[DFT-r2SCAN] Na₂SiTeO₆ (R3): computed largest spacing between adjacent energy levels near the Fermi level = 4.117 eV, computed HOMO-LUMO gap = 4.117 eV